Compound; Space group; Method; Largest atom-resolved magnetic moment [μB]; Magnetization [T]; abs((N_↑ − N_↓)/(N_↑ + N_↓)) at EF [%]; FM stabilisation energy against the most favourable competing order [meV per magnetic atom]
FeHfZrS5; P2/c; r2SCAN+rVV10; 3.07; 0.00; 0.00; -168
MnTaN; P4/nmm, tetragonal; GGA-PBEsol; 1.30; 0.30; 53; 9